Calculated properties

When LaAc2ThP4 (P2/m) is calculated with r2SCAN+rVV10, the Fermi-level DOS projected onto La 5d orbitals (per eV per La atom) is 0.28, the Fermi-level DOS projected onto La 4f orbitals (per eV per La atom) is 0.040, the Fermi-level DOS projected onto Ac 6d orbitals (per eV per Ac atom) is 0.34, the Fermi-level DOS projected onto Ac 5f orbitals (per eV per Ac atom) is 0.050, the Fermi-level DOS projected onto Th 6d orbitals (per eV per Th atom) is 0.37 and the Fermi-level DOS projected onto Th 5f orbitals (per eV per Th atom) is 0.13.

When ZrCo4Ga (F-43m) is calculated with DFT-r2SCAN, the occupation n_4d per Zr atom is 3.3, the DOS-weighted average of E − E_F over occupied Zr 4d states is -2.84 eV, the occupation n_3d per Co atom is 7.7, the DOS-weighted average of E − E_F over occupied Co 3d states is -2.80 eV, the occupation n_4s per Ga atom is 1.2 and the DOS-weighted average of E − E_F over occupied Ga 4s states is -7.42 eV.